Computed values

r2SCAN+rVV10//rev-vdW-DF2 gives CN surface species on a Mo$_5$Si$_3$(110) slab with silicon termination (remark: the same calculation in rev-vdW-DF2 missed its lab check) a formation energy relative to CH$_4$(g), NH$_3$(g) and H$_2$(g) of 2.22 eV.

HSE06 predicts that magnesium at the zinc position paired with a missing zinc atom in zinc monoxide (charge 0, spin 1, about C1 symmetry, nucleus: Mg with 4 O at 1.89 to 1.98 Å, part of the defect, 3.33 Å from the atom with the most spin) (remark: the isotropic part lacks core polarization) has an A$_{iso}$(²⁵Mg) of 0.12 MHz and a magnesium-25 anisotropic HFCC b defined by A∥ = a$_{iso}$ + 2b of -0.05 MHz.